Calculated properties

When a substitutional gallium dopant complexed with a carbon interstitial in diamond cubic Si (charge 0, spin 1/2, about C2v symmetry, nucleus: Si with 1 Ga at 2.32 Å and 3 Si at 2.33 to 2.34 Å, 3.51 Å from the atom with the most spin, mean of 2 alike) is calculated with PBEsol on HSE06 geometries, the spin-up minus spin-down electron count in the atom's Voronoi cell is 0.032 electrons.